{"compound": "Zn₃CdMg₂Te₆", "space_group": "P3m1", "method": "PET-OMat-S (machine-learned potential)", "bulk modulus [GPa]": 38}
{"compound": "SnPb₇Te₈", "space_group": "P4/mmm", "method": "PET-OMat-S (machine-learned potential)", "bulk modulus [GPa]": 37}
{"compound": "Ru2O5", "space_group": "C2/m", "method": "r2SCAN meta-GGA", "bulk modulus [GPa]": 134}
{"compound": "AgCu₃Cl₄", "space_group": "I4̄2m", "method": "MACE-MPA-0 (machine-learned potential)", "bulk modulus [GPa]": 38}
{"compound": "BeMgSi₂P₄", "space_group": "I4̄", "method": "PET-OMAD-S (machine-learned potential)", "bulk modulus [GPa]": 84}
{"compound": "RhCaGeSi₂", "space_group": "I4mm", "method": "PET-OMat-S (machine-learned potential)", "bulk modulus [GPa]": 93}
{"compound": "ThNa₂Br₃Cl₃", "space_group": "P31m", "method": "vdW-DF2", "bulk modulus [GPa]": 13}
{"compound": "In4GeO8", "space_group": "C2/m", "method": "GGA-PBEsol", "bulk modulus [GPa]": 70}